* lead metagermanate (R-3, no. 148): r2SCAN+rVV10 lightest principal electron mass 0.73 m_0, m*<sub>e</sub> along the heaviest axis 1.85 m_0, m*<sub>DOS</sub>,e 3.14 m_0, splitting between the lowest and next conduction bands at the conduction band minimum 1.26 eV, minimum energy separation to the next conduction band for states near the CBM 0.92 eV, abs(E<sub>c</sub>↑ − E<sub>c</sub>↓) 0.00 eV